Calculated properties

## tantalum tungsten molybdenum nitride (TaWMoN₃) [Pmn2₁], neutral nitrogen-site vacancy (next to 2 Mo, 3 Ta and 1 W), relative to the pure elements, supercell of 24 atoms
MACE-MPA-0 (machine-learned potential) results
formation enthalpy: 2.22 eV